BaWTeO5F2 (space group P21/c, No. 14) by r2SCAN meta-GGA → shear modulus 21.8 GPa, Young's modulus 56.1 GPa, Poisson ratio 0.29, density 6.17 g/cm³, hydrostatic bulk modulus 40.5 GPa, universal anisotropy index 2.1
InPO3 (space group P-421c, No. 114) by r2SCAN+rVV10 → formation energy -1.93 eV/atom
BiGaAsO6 (space group P-31c, No. 163) by r2SCAN meta-GGA → states at the Fermi level per eV per atom of its element (O 2p) 0.24
NdPuZn2Sb2O2 (space group P4mm, No. 99) by r2SCAN meta-GGA → sizes of spin moments without 4f moments (with spin-orbit coupling, Pu) 4.24 μB
SrB2H6 (space group R3m, No. 160) by r2SCAN+rVV10 shifted to the HSE06 gap → refractive index at 589 nm (across c) 1.79, refractive index at 589 nm (along c) 1.72
CeInCl4 (space group C2/c, No. 15) by r2SCAN+U → mean Bader charge (Ce) 2.12 e, mean Bader charge (In) 0.81 e, mean Bader charge (Cl) -0.73 e
Mg5Pd6Zn (space group Immm) by r2SCAN meta-GGA → colour CIELAB (L*) 82, colour CIELAB (a*) 2, colour CIELAB (b*) 9, colour CIELAB (C*) 9
Pt12ZnSn3 (space group P4/mmm, No. 123) by r2SCAN meta-GGA → field gradient Vzz (Zn) -0.08 ×10²¹ V/m², field gradient's asymmetry (Zn) 0.00, quadrupole coupling size (Zn) 0.245 MHz, highest NQR line (Zn) 0.074 MHz
LiCaNpO5 (space group C2/c, No. 15) by HSE06 hybrid DFT → theoretical least direct gap 2.96 eV, theoretical band gap with spin-orbit coupling 2.64 eV, theoretical least direct gap with spin-orbit coupling 2.64 eV
Sr2Ni3GaGe4 (space group P-4m2, No. 115) by r2SCAN meta-GGA → elastic constant (C11) 155 GPa, elastic constant (C12) 42.8 GPa, elastic constant (C13) 66.7 GPa, elastic constant (C33) 145 GPa, elastic constant (C44) 48.2 GPa, elastic constant (C66) 32.9 GPa
Ba2Au4AlSn3 (space group P-4m2, No. 115), 119Sn Mössbauer spectrum by r2SCAN meta-GGA → mean isomer shift against CaSnO3 or SnO2 1.96 mm/s
Nb3Au2 (space group I4/mmm, No. 139) by r2SCAN meta-GGA → mean Bader charge (Nb) 0.63 e, mean Bader charge (Au) -0.95 e
GdHBr2 (space group P63/mmc) by r2SCAN+rVV10 → hole mass (in the ab plane) 1.7 m_e, hole mass (along c) 1.1 m_e
LaYO2(CN2) (space group P3m1, No. 156) by r2SCAN meta-GGA → electron mass (in the ab plane) 1.3 m_e, electron mass (along c) 7.9 m_e
C12H10N2O3 (space group P-1, No. 2) by r2SCAN+rVV10 → formation energy -0.09 eV/atom
BaCoRuGe2 (space group I-4m2, No. 119) by r2SCAN meta-GGA → states at the Fermi level per eV per atom of its element (Ba 5d) 0.28, states at the Fermi level per eV per atom of its element (Co 3d) 0.79, states at the Fermi level per eV per atom of its element (Ru 4d) 0.61, states at the Fermi level per eV per atom of its element (Ge 4s) 0.038, states at the Fermi level per eV per atom of its element (Ge 4p) 0.20
Y3Mg3CuAgAl (space group P-6, No. 174) by r2SCAN meta-GGA → unscreened plasma energy of free electrons 3.50 eV, least unscreened plasma energy over polarisations 2.59 eV, lowest plasmon 12.10 eV, plasmonic quality −ε1/ε2 at 633 nm 0.51, sunlight absorbed by an opaque piece 35 %, daylight through a 10 nm film 29 %
NaPuO2 (space group C2/c, No. 15) by r2SCAN meta-GGA → theoretical band gap 0.54 eV
BaAg6In6 (space group Immm, No. 71) by r2SCAN meta-GGA → plasma frequency 4.65 eV, rms Fermi velocity 7.72 ×10⁵ m/s, resistivity times mean free path 18.9 ×10⁻¹⁶ Ω m², lowest plasma frequency 4.23 eV, highest plasma frequency 5.34 eV, resistivity times mean free path along best axis 15.0 ×10⁻¹⁶ Ω m²
C15H7BBr4F2N2 (space group C2/c, No. 15) by r2SCAN+rVV10 → energy above hull 290 meV/atom, cohesive energy 5.23 eV/atom, density 2.40 g/cm³
Li2IrPtCd2In2 (space group P-4m2, No. 115) by r2SCAN meta-GGA → interband ε2 (0.5 eV) 41, interband ε2 (0.75 eV) 35, interband ε2 (1 eV) 23, interband ε2 (1.25 eV) 13, interband ε2 (1.5 eV) 7.5, interband ε2 (2 eV) 6.7
Zr3Pd2PtZn3 (space group P-62m, No. 189) by r2SCAN meta-GGA → elastic constant (C11) 212 GPa, elastic constant (C12) 120 GPa, elastic constant (C13) 127 GPa, elastic constant (C33) 153 GPa, elastic constant (C44) 55.1 GPa
ordered Rb1.5K0.5UTe3 (space group C2/m, No. 12) by r2SCAN+rVV10 → mean Bader basin volume (Rb) 30.7 Å³, mean Bader basin volume (K) 21.8 Å³, mean Bader basin volume (U) 23.6 Å³, mean Bader basin volume (Te) 52.6 Å³
BiMg30FeO32 (space group P4/mmm) by r2SCAN+U → volume 9.7 Å³/atom
Ca3CeNp2N6 (space group C2/m, No. 12) by HSE06 hybrid DFT → theoretical band gap 1.35 eV
La4Mg5Ge6 (space group Cmc21) by r2SCAN meta-GGA → permittivity at 633 nm (ε1) 13, permittivity at 633 nm (ε2) 23
Ta2Cu (space group I4/mmm, No. 139) by r2SCAN meta-GGA → width of hyperbolic range 0.00 eV, mean interband ε2 from 800 to 2500 nm 38
Mg6In5Bi (space group Immm, No. 71) by r2SCAN meta-GGA → formation energy -0.12 eV/atom
NbVNi6 (space group Pmm2, No. 25) by r2SCAN meta-GGA → quadrupole coupling size (V) 2.57 MHz, highest NQR line (V) 0.543 MHz
La3Cu2Sn4 (space group C2/m, No. 12) by r2SCAN meta-GGA → states at the Fermi level per eV per atom of its element (La 5d) 0.58, states at the Fermi level per eV per atom of its element (La 4f) 0.062, states at the Fermi level per eV per atom of its element (Cu 3d) 0.075, states at the Fermi level per eV per atom of its element (Sn 5s) 0.015, states at the Fermi level per eV per atom of its element (Sn 5p) 0.22
Tl2ZnNiF6 (space group P4/mmm, No. 123) by r2SCAN+U → electrons per atom (filled shells, Ni 3d) 8.1, band centre from the valence band top (filled shells, Ni 3d) -2.60 eV, electrons per atom (filled shells, F 2p) 5.7, band centre from the valence band top (filled shells, F 2p) -3.38 eV
Ta2NbWB4 (space group Amm2, No. 38) by r2SCAN meta-GGA → resistivity times mean free path along worst axis 15.0 ×10⁻¹⁶ Ω m²